DFT results

Ca3NAs (Pnma), (001) surface, 10.0 Å film / PBEsol+D3 / EA: 0.50 eV
orthorhombic AgCuS (silver copper sulfide) (Cmcm, orthorhombic), (100) surface plane, 5.9 Å thick film / DFT-PBEsol / EA: 3.83 eV
rhombohedral Mg$_2$CdZnO$_4$(11$\bar{2}$0) (R3m, rhombohedral), 6.2 Å thick film / PBE+D3(BJ) / EA: 3.87 eV
monoclinic W$_2$MoS$_3$Se$_3$ (Cm, monoclinic), 2D sheet, thickness 1 layer / PBE+D3(BJ) (remark: doubtful) / EA: 3.83 eV
Al2TeSe, sheet / DFT-PBEsol (remark: doubtful) / EA: 3.73 eV
orthorhombic Mg$_4$ZnO$_5$(001) (Immm, orthorhombic), 22.4 Å thick film / DFT-PBEsol / EA: 2.73 eV
tetragonal Na$_2$HgO$_2$(100) (I4/mmm, tetragonal), 3.5 Å thick film / DFT-PBE / EA: 1.46 eV
monoclinic SnSi$_2$(100) (C2/m, monoclinic), 12.3 Å layer with hydrogen surface passivation / DFT-PBE / EA: 3.86 eV
CdGeN$_2$ (cadmium germanium nitride), (11$\bar{2}$0) surface slab, ~8 Å thick, indexed on the ordered crystal's axes / DFT-PBEsol / EA: 4.94 eV
monoclinic BiSb$_3$S$_3$Te$_3$ (Cm, monoclinic), 2D sheet, thickness 1 layer / DFT-r2SCAN (remark: doubtful) / EA: 4.55 eV
rhombohedral SnSb$_2$Se$_2$Te$_2$ (R3m, rhombohedral), 2D sheet, thickness 1 layer / rVV10 (remark: doubtful) / EA: 4.94 eV
halite (sodium chloride), (110) surface plane, 12.1 Å thick film / HSE06@PBE / EA: 1.73 eV [measured: NaCl (Fm-3m): electron affinity = 0.5 eV (single crystal, from Ag vacuum threshold minus Ag contact barrier, internal photoemission threshold)]
wurtzite AlP (P63mc), (10-10) surface, 10.0 Å film / DFT-PBE / EA: 3.85 eV
rhombohedral ZrNCl (zirconium nitride chloride) (R$\bar{3}$m, rhombohedral), 2D sheet, thickness 1 layer / vdW-DF-cx / EA: 4.81 eV
orthorhombic LiP$_5$(100) (Pna2$_1$, orthorhombic), 10.5 Å thick film / DFT-HSE06 / EA: 3.55 eV
tetragonal RbNaHI(110) (P4mm, tetragonal), 12.3 Å thick film / DFT-PBE / EA: 1.54 eV
Al4P2AsSb (Cm), (010) surface, 4.1 Å film / r2SCAN+rVV10 / EA: 3.67 eV
Mg2PBr (R3m), (11-20) surface, 12.7 Å film / HSE06@PBE / EA: 3.87 eV
2H-copper indium oxide(11$\bar{2}$0) (P6$_3$/mmc, hexagonal), 5.0 Å thick film / PBE+D4 / EA: 4.31 eV
trigonal In$_2$SeS (P$\bar{3}$m1, trigonal), 2D sheet, 2-layer slab / HSEsol / EA: 4.34 eV
ZrTeSe, 2D sheet / DFT-HSE06 / EA: 4.77 eV
tetragonal SnPbSeTe(100) (P4/nmm, tetragonal), 6.6 Å thick film / DFT (LDA) / EA: 4.33 eV
laurionite-type HPbOBr(100), 7.3 Å thick film / HSE06@PBE / EA: 3.37 eV
hexagonal Sr$_3$GaN$_3$(0001) (P6$_3$/m, hexagonal), 8.1 Å thick film / DFT-PBE / EA: 2.65 eV